compound; symmetry; case; method; transition level ε(0/1+) measured down from the CBM [eV]
Zn4V2O9 (zinc vanadium oxide); P21; antisite vanadium on the zinc sublattice, 2a site at (0.28, 0.7, 0.39); r²SCAN with HSE06 band edges; 0.82